Calculated properties

Q: What does r2SCAN give for Re4MnIr5 (space group Pmma)?
A: The square root of the Fermi-surface average of v_F² is 4.32 10⁵ m/s, the plasma frequency ωp along a is 3.87 eV, the plasma frequency along the b axis is 5.24 eV and the Drude plasma frequency for E ∥ c is 1.68 eV.

Task: estimate the r2SCAN result for ReRh (space group Pnma, no. 62).
Answer: square root of the Fermi-surface average of v_F² 4.95 10⁵ m/s, plasma frequency ωp along a 5.52 eV, plasma frequency along the b axis 5.23 eV and Drude plasma frequency for E ∥ c 4.80 eV

Q: What does r2SCAN give for MoReIr2 (space group Cmcm)?
A: The square root of the Fermi-surface average of v_F² is 6.25 10⁵ m/s, the plasma frequency ωp along a is 5.10 eV, the plasma frequency along the b axis is 5.12 eV and the Drude plasma frequency for E ∥ c is 6.69 eV.

Task: estimate the r2SCAN result for Os5ZnAl7 (space group I4mm).
Answer: square root of the Fermi-surface average of v_F² 5.48 10⁵ m/s, plasma frequency ωp along a 4.96 eV, plasma frequency along the b axis 4.96 eV and Drude plasma frequency for E ∥ c 1.10 eV

Q: What does r2SCAN give for Al2CoIr (space group Fm-3m, no. 225)?
A: The square root of the Fermi-surface average of v_F² is 6.43 10⁵ m/s, the plasma frequency ωp along a is 4.42 eV, the plasma frequency along the b axis is 4.42 eV and the Drude plasma frequency for E ∥ c is 4.42 eV.

Task: estimate the r2SCAN result for Al2CoNi (space group Fm-3m, no. 225).
Answer: square root of the Fermi-surface average of v_F² 9.13 10⁵ m/s

Q: What does r2SCAN give for Co3SiTi2 (space group P6_3/mmc, no. 194)?
A: The square root of the Fermi-surface average of v_F² is 2.25 10⁵ m/s, the plasma frequency ωp along a is 2.77 eV, the plasma frequency along the b axis is 2.77 eV and the Drude plasma frequency for E ∥ c is 3.92 eV.

Task: estimate the r2SCAN result for Ir2TcW (space group P4/mmm, no. 123).
Answer: square root of the Fermi-surface average of v_F² 5.93 10⁵ m/s, plasma frequency ωp along a 6.05 eV, plasma frequency along the b axis 6.05 eV and Drude plasma frequency for E ∥ c 6.77 eV

Task: estimate the r2SCAN result for Cu3Hf3NiW2 (space group I4mm, no. 107).
Answer: square root of the Fermi-surface average of v_F² 4.62 10⁵ m/s

Task: estimate the r2SCAN result for GdRu2Si (space group Cmcm).
Answer: square root of the Fermi-surface average of v_F² 3.56 10⁵ m/s, plasma frequency ωp along a 2.19 eV, plasma frequency along the b axis 3.38 eV and Drude plasma frequency for E ∥ c 3.14 eV

Task: estimate the r2SCAN result for B2 IrAl (space group Pm-3m).
Answer: square root of the Fermi-surface average of v_F² 7.39 10⁵ m/s, plasma frequency ωp along a 4.38 eV, plasma frequency along the b axis 4.38 eV and Drude plasma frequency for E ∥ c 4.38 eV

Task: estimate the r2SCAN result for HfNi (space group Pmma, no. 51).
Answer: square root of the Fermi-surface average of v_F² 4.70 10⁵ m/s, plasma frequency ωp along a 4.13 eV, plasma frequency along the b axis 5.25 eV and Drude plasma frequency for E ∥ c 3.27 eV